DFT results

ZrPtIn5 [P4/mmm] was studied in r2SCAN+rVV10, where its density of states within about 0.4 eV of the Fermi level equals 0.417 states/eV per atom.